Formula	Symmetry	Case	Method	Result
ordered Cd₀.₅Hg₀.₂₅Zn₀.₂₅Se	Imm2	-	DFT-r2SCAN	volume per atom 27 Å³/atom
Nb₂Hf₂B₃	C2/m	+1% biaxial strain in the (001) plane	DFT-r2SCAN	calculated bandgap energy 0.0 eV
Zr3NbAl2C2	P3m1	on the lattice of Zr3NbIn2C2	DFT-r2SCAN	mean NN distance 2.485 Å; mean distance between the aluminum site and the 12 closest atoms 3.212 Å
Ti2TaV3C4	P-3m1	at 8 GPa	DFT-PBEsol	mean density of states in a window of roughly ±0.2 eV centred on E_F 0.538 states/eV per atom; spin polarisation of the electronic states near the Fermi level 3.70 %; highest spin magnetic moment among all atomic sites 0.449 μB